DFT results

Calculations on Rh(acac)3 adsorbed on Rh(111) (acac: acetylacetonate) with rev-vdW-DF2 (remark: this method missed its lab check) yield an adsorption energy (negative values indicate binding) of -2.44 eV and a reaction energy to form it from solid rhodium and gaseous CH₄, H₂O and H₂ of 14.28 eV.
With r2SCAN+rVV10, we obtain for AsH₃ adsorbed on germanium (100)-(2×1) terminated with one Cl per dimer atom (adsorbed without dissociation, 0.78/nm²) (remark: not checked against measurements) an E_ads (negative for stable adsorption) of -0.16 eV.
With r2SCAN+rVV10//rev-vdW-DF2, we obtain for cyclopentadiene (C5H6) on the mixed Al/Ni termination of NiAl(110) (remark: the same calculation in rev-vdW-DF2 missed its lab check) an adsorption energy (negative values indicate binding) of -0.94 eV and a reaction energy of formation from gaseous CH₄ and gaseous H₂ of 5.83 eV.
With RPBE//rev-vdW-DF2, we obtain for Al/Co-terminated CoAl(110) with adsorbed AlF₂I (remark: the same calculation in rev-vdW-DF2 missed its lab check; a pose with a barely broken bond is lower; some starts fell apart, so it may be short-lived) an adsorption energy (negative values indicate binding) of -1.12 eV and a reaction energy to form it from solid aluminum and gaseous HF, HI and H₂ of -4.36 eV.
With rev-vdW-DF2//r2SCAN+rVV10, we obtain for N₂O on the bare p(2×2)-reconstructed Si(100) surface with buckled dimers (adsorbed without dissociation, 0.85/nm²) (remark: the same calculation in r2SCAN+rVV10 missed its lab check; at best metastable, as a reacted form is lower in r2SCAN+rVV10) an E_ads (negative for stable adsorption) of -0.99 eV.
Calculations on H₂ on N(CH₃)₂-precovered Mo(110) (4.5 N(CH₃)₂/nm²) (slab cell with a surface area of 1.12 nm²) with r2SCAN+rVV10//rev-vdW-DF2 (remark: the same calculation in rev-vdW-DF2 missed its lab check on clean surfaces; it may split as it lands) yield an adsorption energy (negative values indicate binding) of -0.05 eV.
Calculations on CO2 adsorbed on fluorinated α-Al2O3(0001), with 15.3 bridging F per nm² (coverage 0.73 per nm², intact) with ωB97M-V//r2SCAN+rVV10 (remark: not checked against measurements) yield an E_ads (negative for stable adsorption) of -0.18 eV.
Calculations on O3 adsorbed on Cu(111) with r2SCAN+rVV10//rev-vdW-DF2 (remark: the same calculation in rev-vdW-DF2 missed its lab check; some starts fell apart, so it may be short-lived) yield an adsorption energy (negative values indicate binding) of -3.00 eV and a reaction energy of formation from gaseous H₂O and gaseous H₂ of 6.26 eV.
With rev-vdW-DF2, we obtain for C₂H₄ adsorbate on Ru/Si-terminated RuSi(110) in the CsCl structure (remark: this method missed its lab check) an adsorption energy (negative values indicate binding) of -0.98 eV and a reaction energy of formation from gaseous CH₄ and gaseous H₂ of 1.38 eV.
Calculations on TiCl₄ adsorbed on hydroxylated anatase TiO₂(001) with 4.7 × 10¹⁴ terminal OH per cm² (adsorbed without dissociation, 0.78/nm²) with RPA+rSE@PBEsol//r2SCAN+rVV10 (remark: not checked against measurements; the real surface's reconstruction is left out; a bond of the surface opens) yield an E_ads (negative for stable adsorption) of -1.80 eV.
With rev-vdW-DF2, we obtain for SiMe3(OMe) adsorbed on W(110), with half a layer of O in threefold hollows (2×1) (adsorbed without dissociation, 0.88/nm²) (remark: not checked against measurements; at best metastable, as a reacted form is lower in r2SCAN+rVV10) an E_ads (negative for stable adsorption) of -0.67 eV.
Calculations on C₂H₆ adsorbed on a β-Si₃N₄(0001) surface terminated with 6.0 NH₂ nm⁻² and 6.0 NH nm⁻² (adsorbed without dissociation, 0.67/nm²) with rev-vdW-DF2//r2SCAN+rVV10 (remark: not checked against measurements) yield an E_ads (negative for stable adsorption) of -0.19 eV.
Calculations on SiH2(NHtBu)2 adsorbed on fluorinated monoclinic ZrO2(-111), with 18.0 F per nm² (adsorbed without dissociation, 0.75/nm²) with RPBE-D3//r2SCAN+rVV10 (remark: not checked against measurements; the surface is metastable, as it has a lower form; a bond of the surface opens) yield an E_ads (negative for stable adsorption) of -0.94 eV.
With rev-vdW-DF2, we obtain for PH₃ adspecies on the Si-terminated (011) surface of PtSi (cell axes b < a < c) (remark: this method missed its lab check) an adsorption energy (negative values indicate binding) of -0.77 eV.
Calculations on SiH₃Cl on a suspended single layer of MoS₂ (adsorbed without dissociation, 0.72/nm²) with r2SCAN+rVV10 (remark: not checked against measurements) yield an E_ads (negative for stable adsorption) of -0.26 eV.
With HSE06-D3//r2SCAN+rVV10, we obtain for acetylacetone (enol) adsorbed on AlN(0001), with NH2 on three in four of the top Al atoms and NH3 on the rest (coverage 1.00 per nm², intact) (remark: not checked against measurements; the slab has an unscreened polarization field) an E_ads (negative for stable adsorption) of -0.58 eV.